Simulation summary

We ran HSE06 hybrid DFT on In-Ga-Zn-O in the amorphous phase, cation composition In:Ga:Zn = 5:1:6 (remark: a learned potential made the glass) and found that its share of the lowest empty state on In is 27 %, its share of the lowest empty state on Ga is 3 %, its share of the lowest empty state on Zn is 21 % and its share of the lowest empty state on O is 49 %.
When amorphous InGaZnO4 (cooled at 3 K/ps) is calculated with HSE06 hybrid DFT (remark: a learned potential made the glass), the share of the lowest empty state on In is 23 %, the share of the lowest empty state on Ga is 12 %, the share of the lowest empty state on Zn is 14 % and the share of the lowest empty state on O is 51 %.
We ran HSE06 hybrid DFT on amorphous InGaO_x with In/Ga = 1/5 (atomic ratio) (remark: a learned potential made the glass) and found that its share of the lowest empty state on In is 14 %, its share of the lowest empty state on Ga is 33 % and its share of the lowest empty state on O is 53 %.